Simulation summary

When MgLaAgGa2 (I-4m2) is calculated with DFT (PBEsol), the heat of formation is -0.48 eV per atom. When HfZrI4Cl2 (C2) (-2% biaxial strain in the (001) plane) is calculated with r2SCAN+D3(BJ), the ΔE vs. the undeformed cell is 2.525 meV per atom and the mean in-plane stress σ<sub>∥</sub> (positive = tensile) is -0.490 GPa. When gahnite (ZnAl<sub>2</sub>O<sub>4</sub>) (ε_[110] = +1%, uniaxial) is calculated with HSE06 hybrid DFT, the calculated minimum direct band gap is 5.874 eV, the hole eff. mass (directional harmonic avg.) is 1.124 m_e, the ΔE vs. the undeformed cell is 0.772 meV per atom and the σ (uniaxial, tension positive) is 2.873 GPa. When Mg<sub>2</sub>Cd<sub>2</sub>TeSe<sub>3</sub> (P1) is calculated with DFT (PBEsol), the V/N is 28.6 Å³/atom.